Relaxed structures from a DFT study of a Ga vacancy near the interface of Al2SiO5 on GaN(0001)

They can include metastable forms and reference structures, such as a clean host or a free molecule. Learned potentials proposed many of the starting structures, and made any amorphous part.

A periodic cell (Al30Ga74H4N75O76Si15, charge -3), relaxed in r2SCAN:
274
Lattice="11.4785 0 0 -0.4415 11.47 0 0.5053 -0.5656 23.5528" pbc="T T T"
N 3.603 0.931 0.024
N 0.48 1.668 0.04
N 7.252 8.615 0.03
N 1.014 10.144 0.031
N 2.705 3.971 0.084
N 8.092 5.562 0.064
N 10.298 7.855 0.059
N 9.398 10.882 0.065
Ga 8.474 0.737 0.501
Ga 5.401 1.502 0.507
Ga 7.587 3.743 0.549
Ga 3.66 7.543 0.549
Ga 4.521 4.525 0.594
Ga 1.433 5.302 0.646
Ga 9.889 6.015 0.624
Ga 6.712 6.835 0.626
Ga 5.863 9.841 0.566
Ga 2.839 10.562 0.597
Ga 2.257 2.198 0.695
Ga 10.698 3.005 0.651
Ga 0.602 8.342 0.662
Ga 8.949 9.092 0.722
Ga -0.313 11.388 0.719
N 8.495 0.705 2.471
N 5.421 1.462 2.472
N 7.623 3.756 2.504
N 4.534 4.516 2.548
N 3.643 7.577 2.527
N 5.872 9.898 2.519
N 2.785 10.634 2.548
N 2.318 2.207 2.609
N 10.715 2.994 2.584
N 1.454 5.312 2.58
N 9.851 6.054 2.564
N 6.747 6.826 2.569
N 0.59 8.348 2.582
N 8.972 9.115 2.627
N -0.318 11.393 2.626
Ga 6.739 0.204 3.185
Ga 3.673 0.942 3.216
Ga 8.935 2.486 3.191
Ga 5.859 3.247 3.179
Ga 2.779 4.014 3.219
Ga 11.169 4.783 3.231
Ga 8.069 5.543 3.2
Ga 4.974 6.305 3.197
Ga 10.301 7.833 3.243
Ga 7.18 8.608 3.22
Ga 4.106 9.357 3.196
Ga 9.377 10.912 3.235
Ga 0.555 1.716 3.265
Ga 1.914 7.079 3.251
Ga 1.033 10.131 3.252
N 6.749 0.211 5.128
N 8.961 2.489 5.129
N 5.868 3.258 5.115
N 8.08 5.549 5.134
N 4.983 6.317 5.131
N 7.188 8.618 5.148
N 4.105 9.376 5.137
N 3.672 0.958 5.156
N 0.577 1.719 5.191
N 2.781 4.017 5.154
N 11.184 4.783 5.155
N 1.907 7.088 5.176
N 10.306 7.851 5.167
N 1.026 10.144 5.182
N 9.401 10.913 5.161
Ga 8.516 0.711 5.808
Ga 5.431 1.495 5.819
Ga 2.352 2.24 5.841
Ga 10.729 3.005 5.81
Ga 7.629 3.765 5.8
Ga 4.551 4.539 5.815
Ga 1.473 5.299 5.833
Ga 9.851 6.058 5.802
Ga 6.744 6.826 5.818
Ga 3.684 7.592 5.833
Ga 8.957 9.116 5.816
Ga 5.865 9.889 5.819
Ga 2.795 10.646 5.847
Ga 0.131 -0.066 5.851
Ga 0.593 8.362 5.853
N 8.536 0.705 7.732
N 10.754 3.011 7.74
N 7.641 3.755 7.72
N 4.555 4.551 7.73
N 9.879 6.066 7.711
N 6.751 6.832 7.73
N 3.689 7.606 7.748
N 8.978 9.112 7.732
N 5.858 9.906 7.739
N 11.611 -0.063 7.792
N 5.426 1.522 7.754
N 2.354 2.24 7.776
N 1.487 5.316 7.752
N 0.613 8.387 7.785
N 2.788 10.657 7.793
Ga 6.75 0.227 8.374
Ga 3.684 0.97 8.438
Ga 0.584 1.73 8.419
Ga 8.986 2.497 8.37
Ga 5.863 3.33 8.449
Ga 11.201 4.804 8.4
Ga 8.083 5.575 8.4
Ga 1.949 7.092 8.438
Ga 10.309 7.843 8.38
Ga 9.385 10.876 8.436
Ga 2.823 4.055 8.482
Ga 5.004 6.32 8.512
Ga 7.192 8.596 8.463
Ga 4.117 9.358 8.458
Ga 1.031 10.164 8.488
N 8.219 5.454 10.231
N 6.729 0.324 10.28
N 9.074 2.428 10.306
N 11.246 4.794 10.339
N 4.798 6.321 10.331
N 10.337 7.831 10.302
N 7.23 8.794 10.296
N 3.687 0.97 10.4
N 0.574 1.698 10.373
N 5.935 3.373 10.395
N 2.747 4.005 10.363
N 1.903 7.12 10.363
N 4.096 9.37 10.397
N 9.392 10.887 10.382
N 1.024 10.196 10.492
Ga 7.782 3.765 10.815
Ga 9.843 6.052 10.848
Ga 8.494 0.696 10.921
Ga 5.441 1.586 10.946
Ga 2.35 2.285 10.902
Ga 10.783 3.034 10.944
Ga 1.553 5.315 10.948
Ga 5.9 9.92 10.903
Ga 11.534 -0.041 11.03
Ga 0.587 8.352 10.96
Ga 8.922 9.024 11
Ga 3.697 7.562 11.127
Ga 2.858 10.648 11.106
Ga 5.251 4.953 11.452
H 9.327 8.871 12.476
O 5.902 10.491 12.614
O 7.769 3.659 12.678
O 9.776 5.656 12.716
O 6.484 5.875 12.684
O 8.383 1.004 12.815
O 5.469 1.837 12.841
O 2.261 2.099 12.787
O 0.913 8.226 12.803
O 11.13 0.346 12.914
O 11.131 3.16 12.894
O 1.202 5.497 12.874
O 3.217 10.491 12.914
O 4.218 4.209 13.011
O 3.581 7.148 12.963
Al 7.161 2.178 13.395
Al 11.157 4.852 13.435
Al 8.102 5.351 13.383
Al 0.629 1.778 13.505
Al 3.888 2.288 13.614
Al 9.528 0.095 13.827
Al 2.141 6.695 13.8
O 8.077 10.049 13.973
Si 6.383 10.052 14.043
Al 6.171 6.951 14.069
Si 0.502 8.841 14.232
O 7.988 7.051 14.272
Si 2.818 10.838 14.405
Si 4.238 4.79 14.541
O 5.856 8.595 14.451
O 1.277 10.237 14.515
O 10.45 8.862 14.602
O 3.46 0.935 14.714
Al 8.742 8.562 14.732
O 8.553 4.568 14.925
O 7.138 2.315 15.088
O 2.845 5.478 15.139
O 5.404 5.718 15.065
O 1.127 7.557 15.125
O 0.744 1.701 15.196
O 4.077 3.257 15.202
O 11.112 5.239 15.242
O 6.018 11.099 15.199
O 9.72 0.632 15.434
O 3.498 10.279 15.87
Si 9.667 4.76 15.978
Al 11.519 6.745 16.426
O 8.454 9.018 16.369
Al 1.016 0.783 16.564
Si 6.645 2.393 16.562
Al 5.118 11.049 16.648
Al 3.594 2.343 16.724
O 10.019 3.337 16.772
Al 9.446 1.319 16.93
O 5.284 1.471 16.852
O 1.704 3.479 16.944
O 9.64 6.104 16.943
O 0.704 10.548 16.929
Al 2.701 4.997 16.96
O 6.543 3.84 17.216
O 2.633 0.948 17.331
O 1.401 6.153 17.436
Al 2.609 10.614 17.422
O 7.761 1.582 17.532
O 11.113 8.109 17.469
Al 11.624 3.218 17.61
O 3.843 6.596 17.726
O 11.229 1.366 17.849
O 3.929 3.833 17.782
O 6.67 6.755 17.771
Si 8.096 9.623 17.771
O 6.491 10.09 17.763
Si 0.344 9.392 18.02
O 9.35 -0.368 18.145
Al 8.398 6.723 18.211
O 1.982 9.03 18.23
O 4.172 10.773 18.241
Si 5.275 6.87 18.541
Al 2.354 7.289 18.453
Al 5.497 4.045 18.586
O 8.419 8.424 18.826
O 11.261 4.096 19.063
Al 10.685 0.12 19.215
Al 5.426 10.038 19.219
O 8.796 5.309 19.282
O 4.947 8.28 19.315
O 11.197 10.176 19.254
Al 7.517 1.725 19.374
O 9.13 2.544 19.464
O 6.176 2.804 19.643
Si 9.745 4.089 19.64
O 5.336 5.546 19.563
O 7.105 0.073 19.952
O 2.059 6.955 20.077
O 10.666 0.89 20.873
O 5.366 10.022 21.079
O 1.749 -0.373 21.289
O 7.652 1.957 21.347
O 1.408 2.569 21.302
O 10.144 3.805 21.264
O 2.329 4.723 21.317
O 9.401 7.316 21.292
O 6.373 7.48 21.333
O 2.945 9.053 21.349
O 8.053 9.859 21.334
O 4.604 2.6 21.423
Al 9.429 2.141 21.513
Si 6.238 2.925 21.521
O 6.708 4.464 21.493
Al 5.682 5.861 21.505
O 0.254 6.005 21.461
Si 2.444 6.349 21.509
O 4.067 6.676 21.503
Al 4.622 8.43 21.512
O 0.258 8.636 21.45
Si 6.769 10.809 21.471
Al 0.461 4.232 21.604
Al 0.819 0.985 21.736
Al 7.941 8.142 21.685
Al 3.046 3.199 21.798
Si 1.537 9.593 21.813
Si 10.883 7.313 21.859
H 4.061 0.369 22.557
H 8.564 5.013 22.597
H 9.906 10.239 22.6
N 7.192 -0.334 23.244
N 9.48 1.941 23.411
N 6.323 2.699 23.416
N 2.326 6.528 23.365
N 11.705 4.175 23.521
N 5.49 5.72 23.519
N 4.647 8.742 23.48

A periodic cell (Al30Ga74H4N75O76Si15, charge +2, net moment 1 μB), relaxed in r2SCAN:
274
Lattice="11.4785 0 0 -0.4415 11.47 0 0.5053 -0.5656 23.5528" pbc="T T T"
N 3.595 0.921 0.033
N 1.001 10.14 0.044
N 0.474 1.665 0.06
N 2.702 3.965 0.088
N 8.082 5.558 0.088
N 10.284 7.851 0.065
N 7.245 8.616 0.062
N 9.388 10.875 0.087
Ga 8.463 0.723 0.502
Ga 5.391 1.489 0.498
Ga 7.582 3.736 0.549
Ga 3.647 7.539 0.539
Ga 10.694 3.005 0.645
Ga 4.513 4.516 0.582
Ga 1.42 5.295 0.62
Ga 9.888 6.009 0.603
Ga 6.709 6.833 0.628
Ga 5.852 9.841 0.569
Ga 2.823 10.554 0.59
Ga 2.25 2.188 0.679
Ga 0.587 8.337 0.651
Ga 8.949 9.085 0.728
Ga -0.322 11.382 0.72
N 8.483 0.689 2.494
N 5.41 1.44 2.486
N 7.617 3.742 2.522
N 3.631 7.566 2.541
N 5.859 9.883 2.544
N 2.305 2.184 2.609
N 10.706 2.98 2.598
N 4.521 4.497 2.565
N 1.438 5.301 2.574
N 9.845 6.044 2.572
N 6.742 6.814 2.591
N 0.578 8.337 2.592
N 8.962 9.102 2.65
N 2.771 10.618 2.564
N -0.331 11.378 2.644
Ga 5.854 3.222 3.139
Ga 4.963 6.295 3.149
Ga 6.73 0.187 3.172
Ga 3.658 0.923 3.189
Ga 0.542 1.701 3.245
Ga 8.93 2.468 3.169
Ga 2.746 3.991 3.164
Ga 11.16 4.768 3.203
Ga 8.069 5.528 3.165
Ga 1.898 7.063 3.22
Ga 10.294 7.82 3.226
Ga 7.172 8.599 3.199
Ga 4.093 9.343 3.177
Ga 1.02 10.116 3.237
Ga 9.365 10.9 3.221
N 8.951 2.468 5.143
N 5.866 3.221 5.114
N 2.728 3.976 5.129
N 8.083 5.529 5.137
N 4.972 6.296 5.127
N 6.74 0.183 5.152
N 3.656 0.93 5.165
N 0.557 1.697 5.203
N 11.173 4.762 5.158
N 1.895 7.064 5.177
N 10.298 7.838 5.185
N 7.177 8.598 5.167
N 4.092 9.352 5.162
N 1.015 10.125 5.202
N 9.381 10.894 5.176
Ga 4.503 4.493 5.646
Ga 7.63 3.746 5.737
Ga 6.746 6.798 5.729
Ga 11.589 -0.086 5.816
Ga 8.506 0.695 5.79
Ga 5.412 1.452 5.764
Ga 2.329 2.196 5.802
Ga 10.717 2.988 5.786
Ga 1.451 5.283 5.787
Ga 9.858 6.04 5.755
Ga 3.66 7.568 5.774
Ga 0.59 8.34 5.826
Ga 8.949 9.104 5.781
Ga 5.85 9.867 5.788
Ga 2.781 10.624 5.827
N 4.463 4.472 7.579
N 7.629 3.758 7.727
N 9.898 6.045 7.701
N 6.752 6.782 7.716
N 8.946 9.095 7.75
N 11.576 -0.088 7.788
N 8.518 0.701 7.754
N 5.409 1.48 7.762
N 2.338 2.174 7.799
N 10.731 3 7.755
N 1.473 5.306 7.755
N 3.689 7.538 7.764
N 0.623 8.352 7.797
N 5.847 9.872 7.765
N 2.792 10.617 7.821
Ga 5.811 3.29 8.198
Ga 4.968 6.199 8.19
Ga 6.743 0.21 8.343
Ga 2.762 3.995 8.327
Ga 8.146 5.554 8.296
Ga 10.308 7.832 8.326
Ga 7.175 8.576 8.336
Ga 0.543 1.698 8.393
Ga 8.966 2.489 8.358
Ga 11.207 4.779 8.383
Ga 4.101 9.3 8.432
Ga 1.002 10.152 8.43
Ga 9.366 10.87 8.414
Ga 3.689 0.922 8.456
Ga 1.945 7.067 8.46
N 5.95 4.259 10.009
N 5.595 5.451 9.995
N 8.3 5.613 10.23
N 6.772 0.2 10.259
N 8.967 2.531 10.328
N 2.591 3.964 10.278
N 10.322 7.853 10.257
N 7.143 8.52 10.311
N 0.523 1.698 10.36
N 11.288 4.789 10.353
N 1.979 7.129 10.434
N 4.097 9.289 10.396
N 0.956 10.201 10.44
N 9.311 10.859 10.41
N 3.714 0.895 10.493
Ga 2.316 2.186 10.944
Ga 7.769 3.922 10.898
Ga 9.988 6.098 10.91
Ga 6.899 6.726 10.908
Ga 0.537 8.37 10.899
Ga 5.889 9.824 10.87
Ga 8.481 0.755 10.954
Ga 10.754 3.042 10.99
Ga 8.942 9.02 11.001
Ga 2.738 10.595 11.038
Ga 11.48 -0.041 11.053
Ga 1.55 5.368 11.092
Ga 5.425 0.85 11.417
Ga 3.293 8.017 11.653
H 8.995 8.54 12.454
O 5.733 10.675 12.54
O 5.54 2.058 12.736
O 7.686 3.913 12.709
O 6.792 6.37 12.659
O 0.821 8.219 12.691
O 8.329 1.142 12.814
O 2.144 2.139 12.765
O 9.826 5.766 12.758
O 3.146 9.882 12.764
O 11.049 0.389 12.89
O 11.038 3.176 12.908
O 1.199 5.442 12.959
O 3.954 4.114 13.114
O 3.543 7.065 13.135
Al 7.177 2.388 13.426
Al 0.563 1.794 13.531
Al 11.122 4.839 13.545
Al 3.819 2.336 13.586
Al 8.208 5.521 13.561
O 8.023 10.125 13.819
Al 9.466 0.201 13.857
Al 2.184 6.474 14.043
Si 6.345 10.176 13.982
O 3.678 0.653 14.075
Al 6.211 7.03 14.224
O 5.808 8.69 14.233
Si 0.469 8.79 14.15
Si 2.855 10.602 14.243
O 10.41 8.906 14.448
O 1.276 10.176 14.403
Si 4.246 4.646 14.593
O 7.998 7.088 14.612
Al 8.738 8.682 14.772
O 8.756 4.518 14.9
O 5.509 5.577 14.887
O 7.097 2.408 15.096
O 1.079 7.512 15.066
O 6.456 -0.303 15.164
O 0.844 1.73 15.185
O 4.07 3.107 15.284
O 11.2 5.216 15.32
O 2.943 5.421 15.313
O 9.716 0.767 15.432
O 3.508 10.242 15.754
Si 9.76 4.737 16.074
O 8.481 9.368 16.295
Al 11.527 6.749 16.486
Al 1.06 0.842 16.585
Si 6.672 2.441 16.6
Al 5.615 -0.373 16.671
O 5.33 1.494 16.904
Al 3.655 2.412 16.92
O 10.096 3.348 16.885
O 0.731 10.588 16.859
Al 9.491 1.343 17.004
O 9.677 6.105 16.98
O 1.765 3.48 17.132
Al 2.745 5.026 17.142
O 2.725 0.939 17.204
O 6.583 3.899 17.229
Al 2.627 10.587 17.314
O 11.085 8.19 17.356
O 7.79 1.621 17.529
O 1.413 6.198 17.485
O 6.671 6.795 17.739
Al 11.678 3.228 17.795
O 3.852 6.597 17.777
Si 8.109 9.731 17.773
O 6.493 10.156 17.755
O 11.303 1.38 17.896
O 4.01 3.887 17.889
Si 0.347 9.435 17.956
O 9.361 -0.274 18.197
Al 8.395 6.733 18.235
O 1.979 9.044 18.163
O 4.163 10.752 18.17
Al 2.377 7.343 18.502
Al 5.602 4.105 18.65
Si 5.302 6.909 18.567
O 8.453 8.464 18.722
O 11.275 4.123 19.224
Al 5.409 10.083 19.228
O 11.221 10.188 19.211
Al 10.723 0.135 19.269
O 8.773 5.31 19.287
O 4.956 8.32 19.309
Al 7.54 1.715 19.393
O 9.148 2.544 19.475
O 5.413 5.603 19.595
O 6.218 2.816 19.659
Si 9.71 4.1 19.712
O 7.071 0.069 19.942
O 2.048 6.982 20.104
O 10.671 0.894 20.912
O 5.337 10.046 21.097
O 1.742 -0.372 21.295
O 1.409 2.569 21.298
O 10.074 3.813 21.332
O 2.324 4.731 21.314
O 9.379 7.333 21.289
O 8.036 9.871 21.331
O 7.651 1.924 21.366
O 4.611 2.608 21.423
O 6.363 7.506 21.362
O 2.937 9.052 21.372
Si 6.243 2.92 21.533
O 6.711 4.463 21.522
Al 5.694 5.874 21.529
O 0.229 6.007 21.466
Si 2.448 6.353 21.523
O 4.071 6.679 21.517
Al 4.617 8.444 21.533
O 0.235 8.648 21.458
Si 6.749 10.818 21.477
Al 9.424 2.127 21.555
Al 0.441 4.234 21.556
Al 7.931 8.159 21.718
Al 0.83 0.99 21.755
Al 3.047 3.205 21.79
Si 1.522 9.593 21.816
Si 10.865 7.319 21.853
H 4.055 0.353 22.564
H 8.551 5 22.621
H 9.903 10.232 22.62
N 7.184 -0.346 23.263
N 9.47 1.929 23.447
N 6.32 2.688 23.435
N 2.32 6.524 23.377
N 11.697 4.167 23.512
N 5.486 5.718 23.547
N 4.637 8.74 23.505

A periodic cell (Al30Ga74H4N75O76Si15, charge +2, net moment 1 μB), relaxed in r2SCAN:
274
Lattice="11.4785 0 0 -0.4415 11.47 0 0.5053 -0.5656 23.5528" pbc="T T T"
N 3.599 0.921 0.032
N 1.004 10.137 0.04
N 0.48 1.663 0.057
N 2.705 3.963 0.089
N 8.084 5.554 0.088
N 10.291 7.85 0.062
N 7.248 8.609 0.058
N 9.394 10.873 0.08
Ga 8.469 0.722 0.491
Ga 5.396 1.486 0.493
Ga 7.586 3.729 0.542
Ga 3.648 7.537 0.529
Ga 10.7 3.002 0.638
Ga 4.516 4.513 0.578
Ga 1.426 5.293 0.621
Ga 9.891 6.006 0.596
Ga 6.708 6.828 0.624
Ga 0.593 8.335 0.649
Ga 5.857 9.838 0.557
Ga 2.827 10.553 0.582
Ga 2.256 2.188 0.679
Ga 8.952 9.084 0.72
Ga -0.318 11.381 0.713
N 8.487 0.676 2.484
N 5.414 1.43 2.483
N 7.623 3.728 2.518
N 3.633 7.556 2.546
N 5.861 9.875 2.535
N 2.314 2.18 2.615
N 10.713 2.969 2.594
N 4.528 4.487 2.567
N 1.446 5.285 2.585
N 9.849 6.032 2.566
N 6.741 6.803 2.595
N 0.577 8.329 2.592
N 8.964 9.095 2.643
N 2.773 10.612 2.559
N -0.328 11.372 2.639
Ga 5.859 3.209 3.133
Ga 6.734 0.176 3.166
Ga 3.665 0.914 3.19
Ga 0.552 1.691 3.241
Ga 8.938 2.45 3.158
Ga 2.764 3.982 3.176
Ga 11.162 4.756 3.197
Ga 8.073 5.514 3.152
Ga 4.961 6.281 3.151
Ga 1.896 7.054 3.213
Ga 10.29 7.809 3.217
Ga 7.173 8.594 3.187
Ga 4.095 9.338 3.164
Ga 1.022 10.111 3.23
Ga 9.369 10.892 3.217
N 6.741 0.162 5.146
N 8.963 2.434 5.129
N 5.876 3.197 5.108
N 8.083 5.505 5.126
N 3.665 0.917 5.171
N 0.576 1.681 5.203
N 2.767 3.965 5.162
N 11.174 4.741 5.157
N 4.968 6.273 5.152
N 1.881 7.047 5.177
N 10.283 7.817 5.177
N 7.174 8.589 5.156
N 4.089 9.343 5.151
N 1.012 10.114 5.194
N 9.386 10.878 5.174
Ga 7.642 3.712 5.713
Ga 4.55 4.458 5.691
Ga 6.758 6.789 5.695
Ga 3.643 7.568 5.745
Ga 11.59 -0.098 5.821
Ga 8.502 0.667 5.795
Ga 5.424 1.435 5.778
Ga 2.344 2.18 5.81
Ga 10.722 2.959 5.775
Ga 1.455 5.255 5.771
Ga 9.853 6.019 5.752
Ga 0.568 8.334 5.805
Ga 8.943 9.091 5.778
Ga 5.845 9.852 5.79
Ga 2.777 10.611 5.825
N 10.747 2.956 7.737
N 7.678 3.706 7.68
N 4.578 4.444 7.696
N 1.482 5.25 7.748
N 9.871 6.009 7.707
N 6.75 6.767 7.693
N 3.65 7.535 7.746
N 8.928 9.075 7.746
N 11.575 -0.096 7.797
N 8.503 0.655 7.759
N 5.425 1.457 7.76
N 2.369 2.179 7.826
N 0.578 8.342 7.766
N 5.83 9.839 7.766
N 2.777 10.603 7.811
Ga 4.979 6.247 8.068
Ga 8.995 2.429 8.349
Ga 5.939 3.212 8.343
Ga 2.809 3.985 8.299
Ga 8.102 5.497 8.262
Ga 10.275 7.805 8.323
Ga 7.163 8.553 8.346
Ga 6.726 0.171 8.384
Ga 0.57 1.684 8.406
Ga 11.191 4.733 8.354
Ga 1.878 7.044 8.387
Ga 4.078 9.3 8.438
Ga 0.992 10.131 8.433
Ga 9.362 10.843 8.428
Ga 3.715 0.897 8.476
N 8.056 5.473 10.19
N 6.707 0.119 10.3
N 9.01 2.426 10.314
N 11.218 4.74 10.315
N 1.807 7.092 10.312
N 10.238 7.774 10.252
N 7.08 8.398 10.303
N 3.706 0.838 10.445
N 0.611 1.73 10.37
N 2.977 4.228 10.417
N 4.046 9.206 10.417
N 0.915 10.163 10.435
N 9.302 10.809 10.421
N 4.307 4.669 10.479
N 4.613 5.907 10.534
Ga 7.648 3.706 10.784
Ga 9.832 6.004 10.833
Ga 2.44 2.203 10.939
Ga 6.658 6.588 10.881
Ga 0.467 8.338 10.903
Ga 5.864 9.726 10.879
Ga 11.483 -0.038 11.048
Ga 8.43 0.675 10.968
Ga 10.754 2.994 10.996
Ga 1.435 5.37 11.032
Ga 8.881 8.951 11.006
Ga 2.693 10.505 11.072
Ga 3.457 7.506 11.209
Ga 5.32 0.654 11.566
H 8.951 8.535 12.473
O 5.871 10.547 12.549
O 7.561 3.853 12.615
O 9.771 5.7 12.671
O 6.765 6.387 12.663
O 0.82 8.283 12.673
O 8.308 1.125 12.818
O 2.217 2.178 12.757
O 3.343 10.736 12.799
O 11.071 0.427 12.873
O 5.443 1.919 12.856
O 11.079 3.191 12.89
O 1.168 5.493 12.907
O 3.475 7.211 12.984
O 4.026 4.187 13.156
Al 7.115 2.34 13.43
Al 0.607 1.821 13.523
Al 11.102 4.863 13.51
Al 8.168 5.474 13.482
Al 3.826 2.443 13.697
Al 9.489 0.219 13.855
Al 2.184 6.575 13.945
O 8.08 10.133 13.873
Si 6.41 10.164 14.041
Si 0.525 8.872 14.133
Al 6.311 7.08 14.268
O 1.394 10.22 14.341
O 5.868 8.709 14.406
Si 2.874 10.917 14.36
O 8.098 7.094 14.548
O 10.472 9.043 14.453
Si 4.286 4.775 14.624
O 3.431 1.008 14.653
O 8.764 4.511 14.827
Al 8.818 8.695 14.778
O 5.551 5.682 14.938
O 1.094 7.57 15.034
O 6.458 -0.237 15.14
O 7.09 2.476 15.099
O 0.761 1.755 15.193
O 11.174 5.278 15.274
O 2.948 5.55 15.26
O 9.676 0.789 15.429
O 4.139 3.29 15.368
O 3.555 10.356 15.802
Si 9.735 4.78 16.028
O 8.505 9.314 16.319
Al 11.547 6.789 16.44
Al 1.076 0.895 16.598
Si 6.659 2.481 16.602
Al 5.618 -0.344 16.663
O 0.762 10.626 16.813
O 5.327 1.522 16.902
Al 3.659 2.421 16.899
O 10.073 3.4 16.857
O 9.647 6.14 16.944
Al 9.482 1.376 16.992
O 1.727 3.536 17.044
Al 2.738 5.051 17.1
O 6.551 3.93 17.25
O 11.099 8.224 17.32
O 2.688 1.003 17.352
Al 2.647 10.66 17.374
O 7.784 1.656 17.528
O 1.415 6.234 17.457
Al 11.661 3.277 17.748
O 6.676 6.822 17.736
O 6.504 10.167 17.739
O 3.86 6.616 17.762
Si 8.119 9.736 17.778
O 11.28 1.422 17.879
O 3.953 3.888 17.932
Si 0.365 9.473 17.909
O 9.359 -0.258 18.186
Al 8.397 6.756 18.227
O 1.992 9.08 18.15
O 4.192 10.799 18.206
Al 2.383 7.369 18.48
Si 5.304 6.922 18.558
Al 5.555 4.103 18.664
O 8.452 8.482 18.751
Al 10.727 0.166 19.244
O 11.279 4.141 19.204
Al 5.433 10.093 19.225
O 11.244 10.232 19.167
O 8.787 5.336 19.281
O 4.961 8.331 19.313
Al 7.539 1.729 19.389
O 9.146 2.566 19.479
O 5.409 5.617 19.591
O 6.208 2.818 19.666
Si 9.718 4.122 19.7
O 7.101 0.072 19.944
O 2.063 6.99 20.084
O 10.675 0.906 20.898
O 5.352 10.05 21.096
O 1.744 -0.368 21.295
O 1.41 2.574 21.302
O 10.09 3.833 21.323
O 2.333 4.732 21.31
O 9.389 7.318 21.294
O 8.05 9.865 21.343
O 7.656 1.937 21.365
O 4.613 2.603 21.433
O 6.365 7.506 21.361
O 0.234 8.657 21.449
O 2.941 9.06 21.368
Al 9.43 2.143 21.537
Si 6.244 2.922 21.527
O 6.705 4.467 21.523
Al 5.688 5.878 21.518
O 0.27 6.023 21.473
Si 2.437 6.357 21.508
O 4.065 6.685 21.522
Al 4.62 8.447 21.515
Si 6.766 10.817 21.476
Al 0.453 4.237 21.553
Al 0.83 0.993 21.747
Al 7.938 8.151 21.709
Al 3.049 3.205 21.787
Si 1.525 9.598 21.81
Si 10.876 7.323 21.851
H 4.057 0.356 22.563
H 8.549 5 22.62
H 9.908 10.228 22.613
N 7.192 -0.345 23.262
N 9.478 1.93 23.436
N 6.324 2.686 23.437
N 2.323 6.521 23.381
N 11.703 4.168 23.512
N 5.487 5.715 23.548
N 4.64 8.739 23.5
